Compound, Symmetry, System, Method, Remark, Isotropic part of the ¹¹⁵In hyperfine interaction [MHz], ¹¹⁵In dipolar hyperfine coupling T (A∥ = A_iso + 2T) [MHz]
bixbyite In2O3, Ia-3, "N on O's site next to Ti on In's site, charge +3, spin 1/2, on the In site with 6 O at a mean 2.19 Å, about C1 symmetry, nucleus: In with 5 O at 2.11 to 2.18 Å, 2.63 Å from the atom with the most spin", r²SCAN on HSE06 geometries, the isotropic part lacks core polarization, -48.7, 6.47